Simulation summary

Task: estimate the AM05 result for chalcopyrite InAuTe<sub>2</sub>.
Answer: cell volume per atom 32.9 Å³/atom